{"compound": "Si(100)(2×1) with two Cl atoms per dimer (one on each Si)", "system": "etch step Cl(g) → Cl (on the site's own Si), with the surface's Ge-Si parted (the first reaction of Cl• near the Si-Si back bond of (*Ge)(*Si)SiCl2; once the site has reacted with 1 Cl2; Ge in place of one of the site's Si neighbours), 1.18 nm² cell", "method": "HSE06-D3(BJ)//r²SCAN+rVV10", "remark": "includes the strain of a crowded layer; its electronic state is in doubt; its k-points omit Γ, so the gap may be too wide", "calculated energy gap Eg of the thin slab with its surface states at the transition state [eV]": 0.59}
{"compound": "amorphous Si3N4 with 4.3 × 10¹⁴ F/cm² and 4.3 × 10¹⁴ NH/cm²", "system": "etch step (*N)3SiF + H(g) → (*N)2SiHF + *N• (H• breaking the Si-N back bond, from the Si side), at a site with one Si that starts bonded to F at 1.58, N at 1.73, N at 1.77 and N at 1.80 Å, whose 1.80 Å bond breaks, 1.16 nm² cell", "method": "r²SCAN+rVV10", "remark": "one patch of a glass that a learned potential made; one site of one small amorphous model; the surface is metastable, as it has a lower form", "calculated gap between the highest occupied and lowest unoccupied levels of the thin slab before reaction, including surface states [eV]": 4.04, "calculated energy gap Eg of the thin slab with its surface states at the transition state [eV]": 1.41}
{"compound": "(100)-oriented Si0.5Ge0.5 with a 2×1 surface whose dimer atoms each carry one H", "system": "etch step (*Si)2(*SiH)Ge(OH) + H2O(g) + H2O(g) → (*Si)2Ge(OH)2 + *SiH2 + H2O(g) (H2O breaking the Ge-Si dimer bond, with a second H2O as the proton's relay), at the Ge that starts bonded to O at 1.81, Si at 2.40, Si at 2.41 and Si at 2.46 Å, whose 2.46 Å bond breaks, 1.22 nm² cell", "method": "r²SCAN+rVV10", "remark": "its k-points omit Γ, so the gap may be too wide; one random arrangement of the alloy", "calculated gap between the highest occupied and lowest unoccupied levels of the thin slab before reaction, including surface states [eV]": 1.66, "calculated HOMO–LUMO gap of the thin slab after the step (including surface states, any gaseous product removed) [eV]": 1.70}
{"compound": "α-cristobalite SiO2(101) with 4.9 single silanols per nm²", "system": "reaction O-Al(iBu)2* + H2O → O-Al(iBu)(OH)* + isobutane (co-reactant's ligand exchange; following O-H* + Al(iBu)3 → O-Al(iBu)2* + isobutane; the grafted Al is bonded to one O and one OH of the surface), 1.63 nm² cell", "method": "HSE06-D3(BJ)//r²SCAN+rVV10", "calculated gap between the highest occupied and lowest unoccupied levels of the unreacted thin slab (surface states included) [eV]": 5.10, "energy of the slab's highest occupied state with respect to vacuum prior to reaction [eV]": -6.52, "slab ε_LUMO referenced to the vacuum level (before reaction) [eV]": -1.42, "calculated band gap Eg of the thin slab with surface states at the transition-state geometry [eV]": 5.86, "calculated post-reaction bandgap of the thin slab with surface states included and any volatile product desorbed [eV]": 6.35, "E_HOMO − E_vac of the slab after the reaction step with any gaseous product removed [eV]": -7.67}